DFT results

formula; space group; system; lab value; theory; remark; refractive index; birefringence
3C-SiC; -; geometry optimized with r2SCAN; "refractive index = 2.647 (β, at 589 nm); SiC (α (4H or 6H)): size of the birefringence = 0.043 (single crystal, at 589 nm)"; r2SCAN with independent particles and G0W0's gap, at 589 nm; -; 2.50; 0.000
zinc-blende CdTe; -; -; refractive index = 2.67 (infrared); RPBE; of the electrons alone, at long wavelengths; 2.97; 0.000
Ca₂Mg₅Si₈O₂₂(OH)₂; C2/m; -; refractive index = 1.616 (tremolite, single crystal, at 589 nm, single listed index), size of the birefringence = 0.027 (tremolite); PBE+D3; of the electrons alone, at long wavelengths; 1.66; 0.0360
α-SnSe; Pnma; -; refractive index = 3.9 (orthorhombic distorted rock salt, 300 K); revPBE+D3; of the electrons alone, at long wavelengths; 4.98; 0.834
orthorhombic LaGaO₃; -; -; -; DFT (r2SCAN); of the electrons alone, at long wavelengths; 2.15; 0.0355
scheelite-type SrMoO₄; I4₁/a; r2SCAN-D4 optimized structure; refractive index = 1.91 (at 589 nm); DFT (r2SCAN); of the electrons alone, at long wavelengths; 1.87; 0.00236
stibnite Sb2S3; Pnma; -; refractive index = 4.49 (stibnite, single crystal, at 589 nm, smaller of two measured principal indices), size of the birefringence = 0.37 (stibnite, single crystal, at 431 nm, difference of two measured principal indices); DFT-PBE; of the electrons alone, at long wavelengths; 3.32; 1.05
fergusonite LaNbO4; C2/c; on the r2SCAN+rVV10 structure; refractive index = 2.2 (at 589 nm, greatest principal value); DFT (r2SCAN); of the electrons alone, at long wavelengths; 2.12; 0.101